{"formula": "HfO2", "sg": "Pca21, orthorhombic", "case": "Fe_Hf defect", "xc": "HSE06", "remark": "this method missed its lab check on levels", "emission FWHM at room temperature for hole capture in charge state -2 [eV]": 0.65}
{"formula": "ordered Mg0.5Zn0.5O", "sg": "Pmc21, orthorhombic", "case": "Pb_Mg defect, an ordered alloy", "xc": "DD-RSH-CAM", "emission FWHM at room temperature for hole capture in charge state +1 [eV]": 0.71}